Simulation summary

Formula & Method & Remark & Hole barrier from the lower sheet into the upper [eV] \\
\hline
monolayer AlOCl stacked on monolayer CdPSe$_{3}$ & r2SCAN+rVV10 with HSE06 band edges & this method failed a lab check: barrier for holes & 2.69 \\
monolayer ZrSeS stacked on monolayer BiOI & r2SCAN+rVV10 with HSE06 band edges & this method failed a lab check: barrier for holes & -0.531 \\
monolayer GeH stacked on monolayer BiBrTe & r2SCAN+rVV10 with HSE06 band edges & this method failed a lab check: barrier for holes & -0.827 \\
monolayer Sb$_{2}$Te$_{2}$Se stacked on monolayer GeI$_{2}$ & r2SCAN+rVV10 with HSE06 band edges & this method failed a lab check: barrier for holes & -1.07 \\
monolayer MoS$_{2}$ stacked on monolayer PdSe$_{2}$ & r2SCAN+rVV10 with HSE06 band edges & this method failed a lab check: barrier for holes & 0.230 \\
monolayer GeBi$_{2}$Te$_{4}$ stacked on monolayer HfNI & r2SCAN+rVV10 with HSE06 band edges & this method failed a lab check: barrier for holes & 0.0813 \\
monolayer MoSTe stacked on monolayer HfNI & r2SCAN+rVV10 with HSE06 band edges & this method failed a lab check: barrier for holes & -0.476 \\
monolayer WSSe stacked on monolayer PtSe$_{2}$ & r2SCAN+rVV10 with HSE06 band edges & this method failed a lab check: barrier for holes & -0.563 \\